Calculated properties

Crystal; Space group; Method; Remark; Result
hexagonal B1 S1 Ta2; P6₃/mmc, #194; r²SCAN; -; states at the Fermi level 0.28 per eV per atom
trigonal Cu6 Ga1 Y2; P3̄m1, #164; r²SCAN; -; "interband ε2 (3 eV) 7.6; interband ε2 (5 eV) 5.9"
monoclinic Cu1 La1 S3 Sn1; P2₁/m, #11; r²SCAN; -; "gap slope with pressure -31.2 meV/GPa; calculated gap slope with log volume 1.49 eV; calculated least direct gap slope with log volume 1.51 eV; hydrostatic bulk modulus 47.6 GPa"
HfZrZn2In; Amm2; r²SCAN; metallic, and in good metals electrons carry most of the heat; "bulk over shear modulus 1.66; longitudinal sound speed 4.72 km/s; transverse sound speed 2.73 km/s; mean sound speed 3.03 km/s; Debye temperature 340 K; minimum lattice thermal conductivity 0.81 W/(m K)"
orthorhombic Ga3 Mg13; Amm2, #38; r²SCAN; -; "absorption of a small sphere in water (400 to 700 nm) 5.9 μm²/μm³; absorption of a small sphere in water (700 to 1350 nm) 1.5 μm²/μm³"
La3Cu4Al2; C2/m; r²SCAN; -; states at the Fermi level 0.75 per eV per atom
tetragonal Ag1 Au2 Ga1 Te4; I4̄2m, #121; HSE06; -; calculated band gap 0.0 eV
In3SbTe2; Immm; r²SCAN+rVV10; metallic, and in good metals electrons carry most of the heat; "electronic thermal conductivity by Wiedemann Franz at 300 K (r2SCAN) 41 W/(m K); bulk over shear modulus 2.02; longitudinal sound speed 3.58 km/s; transverse sound speed 1.96 km/s; mean sound speed 2.18 km/s; Debye temperature 212 K; minimum lattice thermal conductivity 0.44 W/(m K)"
hexagonal Al3 Rh1 Zr2; P6₃/mmc, #194; r²SCAN; -; "reflectance (450 nm) 46 %; reflectance (550 nm) 51 %; reflectance (633 nm) 52 %; reflectance (650 nm) 53 %"
cubic Al1 Fe1 Ru1 Ta1; F4̄3m, #216; r²SCAN; -; "gap slope with pressure -5.9 meV/GPa; calculated gap slope with log volume 1.46 eV; calculated least direct gap slope with log volume -0.94 eV; hydrostatic bulk modulus 247 GPa"
Rb3MgBr5; I4/mcm; r²SCAN+rVV10; -; "nearest neighbours (Mg–Br) 2.47 Å; nearest neighbours (Rb–Br) 3.35 Å"
orthorhombic In1 Sc1 Zr2; Cmcm, #63; r²SCAN; -; net magnetic moment 0.0 μB/atom